Calculated properties

crystal	system	theory	remark	result
a-In-Zn-O (cation ratio In:Zn = 1:1)	O atom (bonded to 2 In and 2 Zn; 2.78 Å from the defect) at an O vacancy holding two H (charge 0; as two H on metals; the missing O was bonded to 2 In and 1 Zn; nearest metals Zn at 1.9 Å, In at 2.0 Å, In at 2.1 Å, In at 3.1 Å and In at 3.4 Å)	LAK on r2SCAN geometries	such values missed their lab check; a learned potential made the glass; includes a lasting rearrangement of the glass	¹⁷O quadrupole coupling C_Q (eQV_zz/h) 2.01 MHz
amorphous InGaZnO4	O atom (bonded to 3 In and 1 Zn; 3.56 Å from the defect) at interstitial H (charge -1; as a hydroxyl; nearest metals Ga at 2.6 Å, Zn at 2.6 Å, Zn at 2.7 Å, In at 3.0 Å and Ga at 3.2 Å)	DFT (r2SCAN)	such values missed their lab check; a learned potential made the glass; it may ionize in a larger cell; metals trap two of the electrons, and in HSE06 such forms are almost never as stable as charge +1; includes a lasting rearrangement of the glass	¹⁷O quadrupole coupling C_Q (eQV_zz/h) -2.05 MHz; asymmetry ηQ of the quadrupole coupling tensor 0.76
amorphous indium gallium zinc oxide with an atomic ratio of In:Ga:Zn = 1:3:2	O atom (bonded to 2 Ga and 2 Zn; 2.98 Å from the defect) at an O vacancy holding one H (charge -1; as H on metal; the missing O was bonded to 1 In and 3 Ga; nearest metals Ga at 1.8 Å, Ga at 2.2 Å, In at 2.2 Å, Ga at 2.4 Å and Ga at 3.0 Å)	LAK on r2SCAN geometries	such values missed their lab check; a learned potential made the glass; metals trap two of the electrons, and in HSE06 such forms are almost never as stable as charge +1; includes a lasting rearrangement of the glass	¹⁷O quadrupole coupling C_Q (eQV_zz/h) 3.73 MHz
a-In-Ga-O (cation ratio In:Ga = 1:5)	O atom (bonded to 4 Ga; 2.54 Å from the defect) at interstitial H (charge +1; as a hydroxyl; nearest metals Ga at 2.4 Å, Ga at 2.5 Å, In at 2.5 Å, Ga at 2.8 Å and Ga at 2.9 Å)	DFT (r2SCAN)	such values missed their lab check; a learned potential made the glass	¹⁷O quadrupole coupling C_Q (eQV_zz/h) 2.87 MHz; asymmetry ηQ of the quadrupole coupling tensor 0.81
amorphous indium gallium zinc oxide with an atomic ratio of In:Ga:Zn = 3:1:2	O atom (bonded to 2 In and 1 Ga; 3.69 Å from the defect) at an O vacancy (charge +2; the missing O was bonded to 2 In and 2 Zn; nearest metals Zn at 2.1 Å, In at 2.4 Å, In at 2.5 Å, Zn at 2.5 Å and In at 3.2 Å)	HSE06 on r2SCAN geometries	such values missed their lab check; a learned potential made the glass	¹⁷O quadrupole coupling C_Q (eQV_zz/h) 5.79 MHz
a-In-Ga-O (cation ratio In:Ga = 1:2)	O atom (bonded to 1 In and 2 Ga; 3.16 Å from the defect) at an O vacancy holding one H (charge +1; as H on metal; the missing O was bonded to 1 In and 3 Ga; nearest metals Ga at 2.1 Å, Ga at 2.1 Å, In at 2.2 Å, Ga at 2.4 Å and Ga at 3.2 Å)	HSE06 on r2SCAN geometries	such values missed their lab check; a learned potential made the glass	¹⁷O quadrupole coupling C_Q (eQV_zz/h) 5.20 MHz
amorphous indium gallium zinc oxide with an atomic ratio of In:Ga:Zn = 1:2:1	O atom (bonded to 2 In and 2 Zn; 3.90 Å from the defect) at an O vacancy holding two H (charge 0; as two H on metals; the missing O was bonded to 1 In, 2 Ga and 1 Zn; nearest metals Zn at 1.9 Å, Ga at 2.0 Å, In at 2.2 Å, Ga at 3.0 Å and Ga at 3.2 Å)	DFT (r2SCAN)	such values missed their lab check; a learned potential made the glass; includes a lasting rearrangement of the glass	¹⁷O quadrupole coupling C_Q (eQV_zz/h) -1.75 MHz; asymmetry ηQ of the quadrupole coupling tensor 0.17
amorphous indium gallium zinc oxide with an atomic ratio of In:Ga:Zn = 4:2:3	O atom (bonded to 1 In, 1 Ga and 1 Zn; 3.31 Å from the defect) at an O vacancy (charge +2; the missing O was bonded to 1 In, 1 Ga and 2 Zn; nearest metals Zn at 2.3 Å, Zn at 2.3 Å, Ga at 2.9 Å, Ga at 3.2 Å and In at 3.7 Å)	HSE06 on r2SCAN geometries	such values missed their lab check; a learned potential made the glass; includes a lasting rearrangement of the glass	¹⁷O quadrupole coupling C_Q (eQV_zz/h) 5.69 MHz
a-In-Ga-O (cation ratio In:Ga = 1:1)	O atom (bonded to 3 In and 1 Ga at 1.86 to 2.23 Å), defect-free, quenched sample 4	HSE06 on r2SCAN geometries	such values missed their lab check; a learned potential made the glass	¹⁷O quadrupole coupling C_Q (eQV_zz/h) 2.16 MHz
amorphous In-Zn oxide (In:Zn = 1:3)	O atom (neighbours Zn at 2.00 Å (which has 5 O), In at 2.03 Å (5 O), In at 2.05 Å (4 O); 2.31 Å from the defect) at an O vacancy (charge +2; the missing O was bonded to 2 In and 2 Zn; nearest metals In at 2.1 Å, Zn at 2.6 Å, Zn at 2.6 Å, In at 2.7 Å and Zn at 3.2 Å)	DFT (r2SCAN)	such values missed their lab check; a learned potential made the glass; includes a lasting rearrangement of the glass	¹⁷O quadrupole coupling C_Q (eQV_zz/h) 2.57 MHz; asymmetry ηQ of the quadrupole coupling tensor 0.66
amorphous indium gallium zinc oxide with an atomic ratio of In:Ga:Zn = 2:1:1	O atom (bonded to 2 In, 1 Ga and 1 Zn; 3.07 Å from the defect) at interstitial H (charge -1; as H on metal; nearest metals In at 1.8 Å, In at 1.9 Å, Ga at 2.8 Å, In at 3.4 Å and Ga at 3.5 Å)	DFT (r2SCAN)	such values missed their lab check; a learned potential made the glass; usually not the lowest form at this charge	¹⁷O quadrupole coupling C_Q (eQV_zz/h) 2.63 MHz; asymmetry ηQ of the quadrupole coupling tensor 0.44
a-In-Zn-O (cation ratio In:Zn = 1:2)	O atom (bonded to 3 In and 1 Zn; to 2 In and 1 Zn without the defect; 2.76 Å from the defect) at an O vacancy holding one H (charge +1; as H on metal; the missing O was bonded to 2 In and 2 Zn; nearest metals Zn at 2.0 Å, Zn at 2.1 Å, In at 2.1 Å, In at 2.4 Å and Zn at 3.4 Å)	HSE06 on r2SCAN geometries	such values missed their lab check; a learned potential made the glass	¹⁷O quadrupole coupling C_Q (eQV_zz/h) 3.69 MHz
amorphous In-Ga-Zn oxide (In:Ga:Zn = 10:1:1)	O atom (bonded to 2 In and 1 Ga; 2.96 Å from the defect) at an O vacancy holding one H (charge -1; as H on metal; the missing O was bonded to 2 In and 1 Ga; nearest metals Ga at 2.0 Å, In at 2.7 Å, In at 3.0 Å, In at 3.1 Å and In at 3.4 Å)	DFT (r2SCAN)	such values missed their lab check; a learned potential made the glass; it may ionize in a larger cell; metals trap two of the electrons, and in HSE06 such forms are almost never as stable as charge +1; includes a lasting rearrangement of the glass	¹⁷O quadrupole coupling C_Q (eQV_zz/h) 4.99 MHz; asymmetry ηQ of the quadrupole coupling tensor 0.34
a-In-Zn-O (cation ratio In:Zn = 2:1)	O atom (bonded to 2 In and 2 Zn at 2.00 to 2.16 Å), defect-free, quenched sample 2	r2SCAN with semicore states	such values missed their lab check; a learned potential made the glass	¹⁷O quadrupole coupling C_Q (eQV_zz/h) -1.95 MHz
amorphous indium gallium zinc oxide with an atomic ratio of In:Ga:Zn = 1:1:2	O atom (bonded to 1 In and 2 Zn; 2.44 Å from the defect) at an O vacancy holding two H (charge 0; as two H on metals; the missing O was bonded to 1 In and 3 Zn; nearest metals Zn at 1.8 Å, In at 2.1 Å, Zn at 2.1 Å, Zn at 2.6 Å and Zn at 3.5 Å)	HSE06 on r2SCAN geometries	such values missed their lab check; a learned potential made the glass	¹⁷O quadrupole coupling C_Q (eQV_zz/h) 4.72 MHz
a-Ga-Zn-O (cation ratio Ga:Zn = 1:1)	O atom (bonded to 3 Zn; 3.20 Å from the defect) at an O vacancy holding one H (charge -1; as H on metal; the missing O was bonded to 2 Ga and 2 Zn; nearest metals Ga at 1.5 Å, Ga at 1.6 Å, Zn at 1.9 Å, Zn at 2.4 Å and Zn at 2.9 Å)	DFT (r2SCAN)	such values missed their lab check; a learned potential made the glass; metals trap two of the electrons, and in HSE06 such forms are almost never as stable as charge +1	¹⁷O quadrupole coupling C_Q (eQV_zz/h) 4.24 MHz; asymmetry ηQ of the quadrupole coupling tensor 0.73
amorphous In-Ga-Zn oxide (In:Ga:Zn = 2:1:3)	O atom (bonded to 1 In and 2 Zn; 3.39 Å from the defect) at an O vacancy (charge 0; the missing O was bonded to 1 In, 2 Ga and 1 Zn; nearest metals Ga at 1.5 Å, In at 1.9 Å, Zn at 2.0 Å, Ga at 2.4 Å and In at 3.2 Å)	LAK on r2SCAN geometries	such values missed their lab check; a learned potential made the glass	¹⁷O quadrupole coupling C_Q (eQV_zz/h) 4.96 MHz
a-In2O3	O atom (bonded to 4 In at 2.12 to 2.27 Å), defect-free, quenched sample 1	HSE06 on r2SCAN geometries	such values missed their lab check; a learned potential made the glass	¹⁷O quadrupole coupling C_Q (eQV_zz/h) 2.59 MHz
amorphous indium gallium zinc oxide with an atomic ratio of In:Ga:Zn = 1:1:4	O atom (bonded to 1 In and 2 Zn; 2.63 Å from the defect) at an O vacancy (charge +2; the missing O was bonded to 1 In and 3 Zn; nearest metals In at 2.0 Å, Zn at 2.4 Å, Zn at 2.4 Å, Zn at 2.5 Å and Zn at 3.1 Å)	LAK on r2SCAN geometries	such values missed their lab check; a learned potential made the glass	¹⁷O quadrupole coupling C_Q (eQV_zz/h) 4.59 MHz
amorphous indium gallium zinc oxide with an atomic ratio of In:Ga:Zn = 5:1:3	O atom (bonded to 4 In; 2.87 Å from the defect) at interstitial H (charge -1; as a hydroxyl; nearest metals Zn at 2.4 Å, In at 2.6 Å, In at 2.7 Å, In at 2.7 Å and In at 2.8 Å)	DFT (r2SCAN)	such values missed their lab check; a learned potential made the glass; it may ionize in a larger cell; metals trap two of the electrons, and in HSE06 such forms are almost never as stable as charge +1	¹⁷O quadrupole coupling C_Q (eQV_zz/h) -2.84 MHz; asymmetry ηQ of the quadrupole coupling tensor 0.36
amorphous Ga-Zn oxide (Ga:Zn = 1:5)	O atom (neighbours Ga at 1.85 Å (which has 4 O), Zn at 1.91 Å (4 O), Zn at 1.98 Å (3 O); 2.44 Å from the defect) at an O vacancy (charge 0; the missing O was bonded to 1 Ga and 3 Zn; nearest metals Zn at 1.3 Å, Zn at 1.6 Å, Zn at 1.8 Å, Ga at 2.3 Å and Zn at 3.3 Å)	LAK on r2SCAN geometries	such values missed their lab check; a learned potential made the glass	¹⁷O quadrupole coupling C_Q (eQV_zz/h) 3.41 MHz; asymmetry ηQ of the quadrupole coupling tensor 0.32
amorphous indium gallium zinc oxide with an atomic ratio of In:Ga:Zn = 1:4:1	O atom (bonded to 1 In and 2 Ga; 2.76 Å from the defect) at an O vacancy holding one H (charge -1; as H on metal; the missing O was bonded to 3 Ga; nearest metals Ga at 1.8 Å, Ga at 2.2 Å, Ga at 2.4 Å, Ga at 2.8 Å and Zn at 3.2 Å)	LAK on r2SCAN geometries	such values missed their lab check; a learned potential made the glass; it may ionize in a larger cell; metals trap two of the electrons, and in HSE06 such forms are almost never as stable as charge +1	¹⁷O quadrupole coupling C_Q (eQV_zz/h) 5.37 MHz
amorphous indium gallium zinc oxide with an atomic ratio of In:Ga:Zn = 2:1:2	O atom (bonded to 1 In and 2 Zn; 2.66 Å from the defect) at interstitial H (charge -1; as H on metal; nearest metals In at 1.8 Å, Zn at 1.8 Å, In at 3.0 Å, Zn at 3.1 Å and Zn at 3.2 Å)	DFT (r2SCAN)	such values missed their lab check; a learned potential made the glass; usually not the lowest form at this charge	¹⁷O quadrupole coupling C_Q (eQV_zz/h) 5.08 MHz; asymmetry ηQ of the quadrupole coupling tensor 0.65
amorphous In-Zn oxide (In:Zn = 1:5)	O atom (bonded to 1 In and 3 Zn; 3.49 Å from the defect) at an O vacancy holding one H (charge +1; as H on metal; the missing O was bonded to 1 In and 4 Zn; nearest metals Zn at 1.8 Å, Zn at 2.2 Å, In at 2.2 Å, Zn at 2.6 Å and Zn at 2.7 Å)	DFT (r2SCAN)	such values missed their lab check; a learned potential made the glass	¹⁷O quadrupole coupling C_Q (eQV_zz/h) -3.96 MHz; asymmetry ηQ of the quadrupole coupling tensor 0.74